First-principles data

compound	space group	system	functional	remark	result
Mg6STe5	C2/m, monoclinic	-	GLLB-SC	doubtful	hole effective mass m_h* harmonically averaged over directions 0.575 m_0
Sc6ZnBi2	P-62m, hexagonal	neutral zinc-on-bismuth antisite, 27-atom cell, from the pure elements	MACE-MPA-0 (machine-learned potential)	-	defect formation energy 1.20 eV
ZrZnGa2	P4/mmm, tetragonal	-	r2SCAN-L	-	electronic density of states near the Fermi level (within about 0.4 eV) 0.260 states/eV per atom
Sc3NiAu2	P-3m1, trigonal	(10-10) face, 12.1 Å film	HSE06	-	work function φ 3.34 eV
Ba4SbTe2Br	I4/mmm, tetragonal	(100) face, 3.4 Å film	LDA	doubtful: it includes the strain energy of another functional's geometry	surface formation energy 0.42 J/m^2
Sr3Ca4Zn	P4/mmm, tetragonal	(110) face, 13.7 Å film	r2SCAN	-	electronic density of states near the Fermi level (within about 0.2 eV) 1.097 states/eV per atom
MnTiF6	Fm-3m, cubic	neutral titanium monovacancy, 32-atom cell	r2SCAN	-	mean radial displacement of the defect's first coordination shell (positive outward) 0.359 Å; largest displacement of a host atom 0.359 Å
ZrCo2P2	P-3m1, trigonal	-	HSE06	doubtful: it includes the strain energy of another functional's geometry	formation energy per atom -0.76 eV atom⁻¹